DFT results

adsorbate-free Si(001)-(2x1), band of the symmetric C-H stretch of CH3 bonded to Ge (one mode per cell) at the reacting site after the step GeH3CH3(g) → GeH2CH3* + H* (at the two atoms of one dimer (bare Si and bare Si)), 2.4 nm² per periodic cell
functional: PBEsol
remark: the product may have lower forms
ω_harm: 2959 cm^-1